Simulation summary

Within r2SCAN, K₂B₂S₇ (C2/c, #15) is found to have a number of 3p electrons per potassium atom in filled states of 6.0, an occupied K 3p band centre relative to the VBM of -13.14 eV, a number of 2p electrons per boron atom in filled states of 2.3, a number of 3p electrons per sulfur atom in filled states of 4.4 and an occupied S 3p band centre relative to the VBM of -2.88 eV.